First-principles data

We ran hybrid DFT (HSE06) on Tl₂PbI₂Cl₂ (Cm) and found that its theoretical E_g is 3.23 eV.
When BiInSe2 (R3m) (on the lattice of YInSe2) is calculated with AM05, the theoretical E_g is 0.47 eV.